DFT results

When the initial uptake of tetrakis(ethylmethylamido)hafnium after the inhibitor butanal (100 Pa; a layer with a one-molecule gap in each cell wherever it stays) on bare W(110) versus amorphous SiO2 with 4.1 OH per nm² (precursor at 10 Pa) is calculated with transition-state theory on r²SCAN+rVV10 (no better than guessing on published processes) (remark: this method missed its lab check on sticking probabilities; first steps on ideal surfaces, not a film's selectivity; one patch of a glass that a learned potential made; the slab has a lower form; this approach missed its lab check on selectivity; uptake on SiO2 may be too high; uptake on W(110) may be too high), the log10 of the uptake rate on W(110) over that on SiO2 (150 °C) is -6.6, the log10 of the uptake rate on W(110) over that on SiO2 (250 °C) is -7.5 and the log10 of the uptake rate on W(110) over that on SiO2 (350 °C) is -8.0.